As measured, Li2O (Fm-3m) has a density of 2.013 g/cm³ (given as specific gravity) and a cohesive energy of 3.99 eV per atom (atomization enthalpy at 298 K, from measured heats, thermochemical cycle). At the r2SCAN meta-GGA level, antifluorite Li2O shows a volumetric mass density of 2.08 g/cm3 and a crystal binding energy relative to isolated atoms of 3.98 eV/atom. At the r2SCAN+rVV10 level, LiZn3Sc2S6 (R3m) shows a volume per atom of 18.6 Å^3/atom. At the r2SCAN meta-GGA level, FeRh3O6 (R3) shows a volumetric mass density of 7.29 g/cm3 and a crystal binding energy relative to isolated atoms of 4.87 eV/atom. At the the RPA on the bulk modulus (on r2SCAN's orbitals) level, Cu4AgZn4Ga (P4/m) shows a bulk modulus in the random-phase approximation of 121 GPa.